Crystal	System	Method	Remark	Result
uncharged 180° domain wall in an SnS-type monolayer of GeS	started between two rows, two walls per 10 cells	PBEsol	not checked against measurements; the wall may be at a saddle, and functionals differ widely	wall energy (negative if stripes are preferred) 62.64 meV/Å; wall width (from the steepest gradient between rows) 5.7 Å; peak polar displacement between the walls as a share of the uniform layer's 0.98
uncharged 180° domain wall in a CuInP2S6-type monolayer of CuInP2S6	at +2% biaxial strain, started between two rows of mobile ions, two walls per 4 cells	LDA	not checked against measurements; the wall may be at a saddle, and functionals differ widely	wall energy (negative if stripes are preferred) -7.88 meV/Å; wall width (from the steepest gradient between rows) 5.3 Å; peak polar displacement between the walls as a share of the uniform layer's 1.02
uncharged 180° domain wall in an NbOI2-type monolayer of NbOCl2	started between two pairs of chains, two walls per 4 cells	LDA	not checked against measurements; the wall may be at a saddle, and functionals differ widely	wall energy (negative if stripes are preferred) 0.10 meV/Å; wall width (from the steepest gradient between rows) 4.0 Å; peak polar displacement between the walls as a share of the uniform layer's 1
uncharged 180° domain wall in an SnS-type monolayer of GeSe	started between two rows, two walls per 10 cells	PBEsol	not checked against measurements; the walls overlap; the wall may be at a saddle, and functionals differ widely	wall energy (negative if stripes are preferred) 31.00 meV/Å; peak polar displacement between the walls as a share of the uniform layer's 0.85
uncharged 180° domain wall in an NbOI2-type monolayer of NbOBr2	at +4% strain along the metal-oxygen chain axis with the other axis held, started within a pair of chains, two walls per 2 cells	PBEsol	not checked against measurements; the wall may be at a saddle, and functionals differ widely	wall energy (negative if stripes are preferred) 2.55 meV/Å; peak polar displacement between the walls as a share of the uniform layer's 0.99
uncharged 180° domain wall in an SnS-type monolayer of SnSe	at +2% strain along the armchair axis with the other axis held, started between two rows, two walls per 10 cells	r²SCAN+rVV10	not checked against measurements; the wall may be at a saddle, and functionals differ widely	wall energy (negative if stripes are preferred) 61.05 meV/Å; wall width (from the steepest gradient between rows) 5.5 Å; peak polar displacement between the walls as a share of the uniform layer's 0.99
uncharged 180° domain wall in an NbOI2-type monolayer of NbOI2	at +2% strain along the metal-oxygen chain axis with the other axis held, started within a pair of chains, two walls per 4 cells	r²SCAN+rVV10	not checked against measurements; the wall may be at a saddle, and functionals differ widely	wall energy (negative if stripes are preferred) 1.45 meV/Å; wall width (from the steepest gradient between rows) 3.2 Å; peak polar displacement between the walls as a share of the uniform layer's 1
uncharged 180° domain wall in an SnS-type monolayer of SnTe	started between two rows, two walls per 10 cells	r²SCAN+rVV10	not checked against measurements; the walls overlap; the wall may be at a saddle, and functionals differ widely	wall energy (negative if stripes are preferred) 15.64 meV/Å; peak polar displacement between the walls as a share of the uniform layer's 0.63